Computed values

We ran r2SCAN on Pb substituting for Al in AgAlSiS4 (I-4) (1 in 5) and found that its cell parameter a is 5.755 Å, its unit cell dimension c is 9.612 Å, its average bond length at the dopant site (4 nearest neighbors) is 2.688 Å and its volume change per atom is 3.180 %.
We ran r2SCAN on Ti5VPb2O (Cm) and found that its DOS near E<sub>F</sub> (about ±0.4 eV) is 0.848 states/eV per atom and its mixing energy relative to Ti<sub>6</sub>Pb<sub>2</sub>O and V<sub>6</sub>Pb<sub>2</sub>O in the P-3m1 structure is -4.610 meV per atom.
We ran BEEF-vdW on NbVAl<sub>6</sub> (P4/mmm, #123) and found that its DOS near E<sub>F</sub> (about ±0.4 eV) is 0.230 states/eV per atom.
When the CsRb<sub>4</sub>I<sub>5</sub> (11-20) surface (R-3m, #166) (5.2 Å thick) is calculated with HSE06, the theoretical direct band gap is 4.614 eV.
We ran r2SCAN on the neutral C<sub>i</sub> defect in Mg<sub>3</sub>Y<sub>3</sub>IrZn<sub>2</sub> (P31m, #157) (27 atoms per supercell, pure elements as reference) and found that its defect formation enthalpy ΔH<sub>f</sub> is 0.1 eV.
When Bi substituting for Pt (next to 6 Te) in VPt3Se6Te2 (P-3m1) (1 in 9) is calculated with PBEsol, the DOS near E<sub>F</sub> (about ±0.4 eV) is 0.387 states/eV per atom, the spin polarization near the Fermi level is 52.95 %, the net spin magnetic moment per cell is 3.829 Bohr magnetons and the maximum atom-resolved spin moment is 1.436 Bohr magnetons.
We ran PBEsol on the neutral V<sub>Pd</sub> defect (site 4 of 4) in Pd<sub>9</sub>Au<sub>2</sub>Ag (P4/mmm, #123) (simulation box of 24 atoms) and found that its DOS near E<sub>F</sub> (about ±0.4 eV) is 1.261 states/eV per atom.
When the In<sub>3</sub>Al<sub>2</sub>PSb<sub>4</sub> (11-20) surface (R3m, #160) (6.6 Å thick) is calculated with PBEsol, the surface energy σ is 0.5 J/m2.
When the Nb<sub>Ti</sub> defect (site 2 of 2) in Ti<sub>2</sub>MoAl<sub>5</sub> (P4/mmm, #123) (sublattice concentration 1/8) is calculated with LDA (remark: doubtful: it includes the strain energy of another functional's geometry), the ΔE<sub>sub</sub> is 0.3 eV.
We ran HSE06 on the SrCoTeO<sub>5</sub> (110) surface (C2/c, #15) (10.4 Å thick) and found that its net magnetization is 0.4 μB/atom.
When the (100) surface of BaAuZn2Si (I4mm) (6.6 Å film) is calculated with TASK, the workfunction is 3.1 eV.
We ran r2SCAN on BaCuBi (P-6m2, #187) and found that its cell parameter a is 4.681 Å, its unit cell dimension c is 4.891 Å, its ρ<sub>calc</sub> is 7.333 g cm⁻³, its mean nearest-neighbor separation is 3.017 Å and its smallest interatomic separation is 2.702 Å.
We ran LDA on RhPt<sub>3</sub> (Pm-3m, #221) and found that its DOS near E<sub>F</sub> (about ±0.2 eV) is 1.814 states/eV per atom and its average v<sub>F</sub> is 3.476 10⁵ m/s.
When the (100) surface of Mg2Au2Ag (P4/mbm) (11.2 Å film) is calculated with HISS, the DOS near E<sub>F</sub> (about ±0.2 eV) is 0.328 states/eV per atom.
When an atomically thin sheet of orthorhombic Sb<sub>2</sub>S<sub>3</sub> (1 ML) is calculated with rev-vdW-DF2, the cleavage energy is 0.5 J/m2.
We ran PBEsol on the neutral H<sub>i</sub> defect in Ba<sub>2</sub>TlNbO<sub>6</sub> (R-3, #148) (30 atoms per supercell, pure elements as reference) and found that its defect formation enthalpy ΔH<sub>f</sub> is 0.6 eV.